DFT results

We ran r²SCAN on r²SCAN+rVV10 geometries on one Xe atom in low-density amorphous SiO2 (single-cell bottleneck in a ring containing 9 silicon and 9 oxygen atoms, center-to-nearest-atom distance 2.69 Å in the pristine glass, closest approach 3.06 Å between Xe and O) (remark: not checked against measurements; the glass is a bond-switching model; the top is approximate, as no saddle converged) and found that its gas permeation barrier, taken as the maximum insertion energy along the easiest path through the glass with respect to the free gas is 0.60 eV and its migration barrier from the lowest-energy site to the highest saddle point on the most favorable path through the glass is 0.68 eV.